Calculated properties

Calculations on tin tungstate (SnWO$_{4}$) (P2/c) with r2SCAN+U yield a magnetic moment of 0.00 Bohr magnetons per atom.